When HfZrO$_3$S (#25) is calculated with GGA-PBEsol, the calculated band-gap energy is 1.52 eV.
We ran HSE06@PBE on YGa$_2$AlN$_4$ (#6) and found that its calculated band-gap energy is 2.53 eV.